Calculated properties

Formula; Case; Method; Remark; Result
incorporated water (one molecule, as H2O or two hydroxyls) in amorphous In-Ga-Zn-O with [In]:[Ga]:[Zn] = 5:1:3; charge 0, as two hydroxyls, with O bonded to Zn at 1.93 Å, In at 2.14 Å, and O bonded to In at 2.18 Å, Zn at 2.22 Å, In at 2.25 Å; r²SCAN; a learned potential made the glass; "highest harmonic wavenumber of the defect with the host atoms frozen 3451 cm-1; avg. Bader charge per atom of that O -1.27 e"
free pair of neutral scandium and bromine atoms; lowest electronic state found, relative to the separate atoms; scalar-relativistic ωB97M-V; not checked against measurements; "interaction energy at a separation of 0.6 Å 731.5 eV; interaction energy at a separation of 0.7 Å 452.1 eV; interaction energy at a separation of 0.8 Å 292.5 eV; interaction energy at a separation of 0.9 Å 191.3 eV; interaction energy at a separation of 1 Å 125.1 eV; interaction energy at a separation of 1.1 Å 82.48 eV"
dissociation of adsorbed IrF into adsorbed Ir and F on Ir(211) with 16.4 preadsorbed B atoms per nm²; 1.09 nm² cell; optB88-vdW//rev-vdW-DF2; "this method puts whole depositions too far uphill; the surface itself rearranges; an adsorbed state may be short-lived"; reaction energy for separately adsorbed reactants and products -1.00 eV
bare a-InGaZnO4; "C atom (bonded to 3 H and Al; one of 2 alike) of intact adsorbed AlMe2(OiPr), coverage 0.86 per nm²"; r²SCAN ΔSCF on r²SCAN+rVV10 geometries; "its lab check passed, but had no case like this; one small patch, and a learned potential made the glass"; C 1s XPS peak position on a binding-energy scale zeroed at the adsorbate-free surface's vacuum level and calibrated with one measured line 288.79 eV
Cl-covered Si(001)-2×1; neutral As atom on Si's site, 2.36 nm² cell; rev-vdW-DF2//r²SCAN+rVV10; r2SCAN+rVV10 missed its lab check; "E_seg(9→1), top layer, negative = favourable 0.71 eV; ΔE(9→2), negative when favorable -0.06 eV; segregation energy to the 3rd atomic layer from the 9th, between the dimer rows (negative = energetically favored) 0.09 eV; segregation energy to the 3rd atomic layer from the 9th, under a dimer row (negative = energetically favored) -0.04 eV; ΔE(9→4) between dimer rows, negative when favorable 0.03 eV; energy change on moving the atom from the ninth to the fourth layer, beneath a dimer row -0.03 eV"
initially bare Si0.5Ge0.5(100), with buckled dimers (p(2×2)), after adsorbing 1.6 F per nm²; 1.23 nm² cell; r²SCAN+rVV10; "from a provisional projection; one random arrangement of the alloy"; "mean F-Si ICOHP for added fluorine bonded to 1 Si -7.99 eV; mean ICOBI per F–Si bond, added F with 1 Si neighbours 0.66"
beta-CSi; Ir on the C site, charge +1, no free-carrier scattering; HSE06 (partly with r²SCAN force constants) + T-matrix and Boltzmann transport; "the same calculation in r2SCAN missed its lab check on dopants that give free carriers; the defect's scattering is probably a little low; rough, as it's largely extrapolated to long waves; from a small supercell, whose images affect the defect strongly"; lattice thermal conductivity (LTC) with 1 × 10^21 defects/cm^3 at T = 300 K 41.1 W/m-K
gaseous CoMe(CO)3; name: tricarbonyl(methyl)cobalt; binary-encounter-Bethe (BEB) theory on Hartree-Fock orbitals with an ωB97M-V threshold; "not checked against measurements; its ionization threshold is unsure; Hartree-Fock's electronic state may differ from DFT's; a ground state's spin is unsure"; "total electron impact ionisation cross-section at 8 eV 0.108 Å²; total electron impact ionisation cross-section at 10 eV 0.541 Å²; total electron impact ionisation cross-section at 12 eV 0.971 Å²; total electron impact ionisation cross-section at 15 eV 1.83 Å²; total electron impact ionisation cross-section at 20 eV 3.72 Å²; total electron impact ionisation cross-section at 30 eV 7.80 Å²"